Simulation summary

Q: What does DFT (r2SCAN) give for a B_Se center (site 1 of 2) in rhombohedral Sc₈As₃PSe₄ [R3̄m, #166] (1 out of 8)?
A: The substitution energy is 3.28 eV.

Q: What does r2SCAN+SOC give for a P_C center (site 2 of 4) in monoclinic Hf₅Ti₂C₇ [C2/m, #12] (1 out of 21) (remark: doubtful: it includes the strain energy of another functional's geometry)?
A: The substitution energy is 0.76 eV.

Q: What does hybrid DFT (HSE06) give for a Sb_Se center (site 2 of 2) in monoclinic Zn₈S₃Se₂Te₃ [Pm, #6] (1 out of 4) (remark: doubtful: it includes the strain energy of another functional's geometry)?
A: The substitution energy is 2.39 eV.

Q: What does rMS-RPBEl give for an Al_Ta center (site 1 of 2) in 4Hb-TaS₂ [P6₃/mmc, #194] (1 out of 12) (remark: doubtful: it includes the strain energy of another functional's geometry)?
A: The substitution energy is 0.67 eV.

Task: estimate the hybrid DFT (HSE06) result for a Ga_Si center in orthorhombic Cu₂SiSe₃ [Cmc2₁, #36] (1 out of 6) (remark: doubtful: it includes the strain energy of another functional's geometry).
Answer: substitution energy -0.08 eV

Q: What does r2SCAN+SOC give for an In_Ga center in tetragonal SrAu₂ZnGa [I4̄m2, #119] (1 out of 5)?
A: The substitution energy is 0.11 eV.

Task: estimate the SOGGA result for a Pt_Ru center (site 1 of 2) in monoclinic Ru₃Rh₂CoAl₆ [C2/m, #12] (1 out of 6) (remark: doubtful: it includes the strain energy of another functional's geometry).
Answer: substitution energy -1.17 eV

Task: estimate the DFT-LDA result for Ta substituting for Hf in BaHfN2 [P4/nmm] (1 in 8) (remark: doubtful: it includes the strain energy of another functional's geometry).
Answer: substitution energy 1.32 eV

Q: What does TM give for a H_N center in rock salt MnN [Fm3̄m, #225] (1 out of 16) (remark: not the ground state; doubtful: it includes the strain energy of another functional's geometry)?
A: The substitution energy is 0.82 eV.

Q: What does BEEF-vdW give for As substituting for P in UPTe [I4/mmm] (1 in 10) (remark: doubtful: it includes the strain energy of another functional's geometry)?
A: The substitution energy is 0.21 eV.

Task: estimate the hybrid DFT (HSE06) result for a Ge_Si center (site 1 of 6) in triclinic PtSi₃As₂ [P1, #1] (1 out of 18) (remark: doubtful: it includes the strain energy of another functional's geometry).
Answer: substitution energy 0.25 eV

Task: estimate the DFT (PBEsol) result for Hf substituting for Zr in Zr4NiCu [I422] (1 in 16).
Answer: substitution energy 0.03 eV

Q: What does DFT (PBEsol) give for a Cu_Si center in orthorhombic BeSiN₂ (1 out of 8)?
A: The substitution energy is 7.71 eV.

Task: estimate the DFT (r2SCAN) result for a Pd_Rh center in tetragonal MgRh₂Pt [P4/mmm, #123] (1 out of 16).
Answer: substitution energy -0.24 eV

Task: estimate the r2SCAN+D3(BJ) result for a Sn_P center in montebrasite (LiHAlPO₅) (1 out of 4).
Answer: substitution energy 7.18 eV

Task: estimate the r2SCAN+rVV10 result for a S_O center in scrutinyite (PbO₂) (1 out of 16).
Answer: substitution energy 2.49 eV